DFT results

* orthorhombic Bi₂SiO₅ (Cmc2₁): r2SCAN+D4 ρ 7.93 g/cc, energy relative to competing phases 6 meV per atom